Computed values

Within SevenNet-0 (machine-learned potential), a neutral Zn vacancy (12-fold site) in YPd4Zn8 (space group C2/m) (26-atom cell, from the pure elements) is found to have a defect formation enthalpy ΔH$_f$ of 1.09 eV. A neutral P interstitial in triclinic TaNb$_5$AsP$_5$ (space group P1) (48-atom supercell, referenced to the pure elements) was studied in vdW-DF-cx (remark: doubtful: it includes the strain energy of another functional's geometry), where its defect formation enthalpy ΔH$_f$ equals 2.85 eV. A neutral F interstitial in ZnSnO3 (space group R32) (40-atom cell, from the pure elements) was studied in SevenNet-l3i5 (machine-learned potential), where its defect formation enthalpy ΔH$_f$ equals 0.18 eV. A neutral Hf vacancy (site 1 of 2) in Hf3ZrNb2N6 (space group P-6m2) (48-atom cell, from the pure elements) was studied in r2SCAN meta-GGA, where its defect formation enthalpy ΔH$_f$ equals 2.32 eV. Within PBEsol+D3(BJ), a neutral Pb-on-Cl antisite in trigonal RbPbSbCl$_6$ (space group P312) (27-atom supercell, referenced to the pure elements) (remark: doubtful: it includes the strain energy of another functional's geometry) is found to have a defect formation enthalpy ΔH$_f$ of 2.94 eV. A neutral Y interstitial in hexagonal CaYPd$_6$ (space group P$\bar{6}$m2) (24-atom supercell, referenced to the pure elements) was studied in optB88-vdW (remark: doubtful: it includes the strain energy of another functional's geometry), where its defect formation enthalpy ΔH$_f$ equals 2.42 eV. A neutral Te monovacancy (site 1 of 3) in trigonal W$_3$MoS$_5$Te$_3$ (space group P3m1) (36-atom supercell, referenced to the pure elements) was studied in SevenNet-l3i5 (machine-learned potential) (remark: doubtful: it includes the strain energy of another functional's geometry), where its defect formation enthalpy ΔH$_f$ equals 1.37 eV. Within TM, a neutral Mn-on-Sb antisite in orthorhombic CrMnSb$_2$O$_8$ (space group Cmmm) (24-atom supercell, referenced to the pure elements) (remark: not the ground state; doubtful: it includes the strain energy of another functional's geometry) is found to have a defect formation enthalpy ΔH$_f$ of -0.47 eV. A neutral O monovacancy (next to 4 Y) in rhombohedral Y$_6$IrO$_{12}$ (space group R$\bar{3}$) (38-atom supercell, referenced to the pure elements) was studied in SevenNet-l3i5 (machine-learned potential), where its defect formation enthalpy ΔH$_f$ equals 1.65 eV. A neutral Ag-on-Ti antisite (next to 8 Al, 2 Ni and 2 Ti) in Ti4NiAgAl6 (space group Imm2) (24-atom cell, from the pure elements) was studied in r²SCAN+rVV10 (remark: doubtful: it includes the strain energy of another functional's geometry), where its defect formation enthalpy ΔH$_f$ equals 1.89 eV. Within r²SCAN+SOC, a neutral Cu monovacancy in cubic TaNi$_4$Cu (space group F$\bar{4}$3m) (24-atom supercell, referenced to the pure elements) (remark: doubtful: it includes the strain energy of another functional's geometry) is found to have a defect formation enthalpy ΔH$_f$ of 1.84 eV. A neutral Hf vacancy in HfSiO4 (space group I41/amd) (36-atom cell, from the pure elements) was studied in SevenNet-l3i5+D3(BJ) (machine-learned potential), where its defect formation enthalpy ΔH$_f$ equals 18.02 eV. Within PET-OMat-S (machine-learned potential), a neutral Cs-on-K antisite in orthorhombic CsK$_2$Br$_3$ (space group Immm) (30-atom supercell, referenced to the pure elements) is found to have a defect formation enthalpy ΔH$_f$ of -0.06 eV. Within SCAN, a neutral O interstitial in monoclinic MgCrO$_4$ (space group C2/m) (24-atom supercell, referenced to the pure elements) (remark: doubtful: it includes the strain energy of another functional's geometry) is found to have a defect formation enthalpy ΔH$_f$ of 1.50 eV. Within DFT-LDA, a neutral Te-on-Cu antisite in rhombohedral Cu$_2$TeBr$_6$ (space group R$\bar{3}$) (36-atom supercell, referenced to the pure elements) (remark: doubtful: it includes the strain energy of another functional's geometry) is found to have a defect formation enthalpy ΔH$_f$ of 1.82 eV. Within vdW-DF2, a neutral Cs monovacancy in monoclinic CsLiMgS$_2$ (space group C2/m) (30-atom supercell, referenced to the pure elements) (remark: doubtful: it includes the strain energy of another functional's geometry) is found to have a defect formation enthalpy ΔH$_f$ of 3.39 eV. A neutral Sr-on-La antisite (site 3 of 3) in tetragonal SrLa$_3$Au$_4$ (space group P4/mmm) (32-atom supercell, referenced to the pure elements) was studied in optB86b-vdW (remark: doubtful: it includes the strain energy of another functional's geometry), where its defect formation enthalpy ΔH$_f$ equals 0.06 eV. Within HSE06 hybrid DFT, a neutral O interstitial in tetragonal CaRuO$_4$ (space group I4$_1$) (24-atom supercell, referenced to the pure elements) (remark: doubtful) is found to have a defect formation enthalpy ΔH$_f$ of 1.17 eV. A neutral In-on-Au antisite in tetragonal Au$_2$In$_3$Sn (space group P$\bar{4}$m2) (24-atom supercell, referenced to the pure elements) was studied in GGA-PBEsol, where its defect formation enthalpy ΔH$_f$ equals 1.13 eV. A neutral Ge-on-Fe antisite (site 2 of 2) in hexagonal Fe$_6$GaGe (space group P$\bar{6}$m2) (24-atom supercell, referenced to the pure elements) was studied in MACE-MPA-0 (machine-learned potential), where its defect formation enthalpy ΔH$_f$ equals 0.54 eV. Within DFT-LDA, a neutral As monovacancy (site 1 of 5) in monoclinic B$_6$As$_5$Sb (space group Pm) (48-atom supercell, referenced to the pure elements) (remark: doubtful: it includes the strain energy of another functional's geometry) is found to have a defect formation enthalpy ΔH$_f$ of 5.95 eV. A neutral Hf monovacancy (site 3 of 3) in trigonal Hf$_3$VC$_2$As$_2$ (space group P3m1) (32-atom supercell, referenced to the pure elements) was studied in GGA-PBEsol, where its defect formation enthalpy ΔH$_f$ equals 5.32 eV. A neutral Mo monovacancy in tetragonal W$_3$MoGe$_4$Si$_4$ (space group P4mm) (48-atom supercell, referenced to the pure elements) was studied in PET-OMat-S (machine-learned potential), where its defect formation enthalpy ΔH$_f$ equals 3.38 eV. Within r2SCAN meta-GGA, a neutral Ni monovacancy in rhombohedral HNiOF (space group R3m) (28-atom supercell, referenced to the pure elements) is found to have a defect formation enthalpy ΔH$_f$ of 4.27 eV.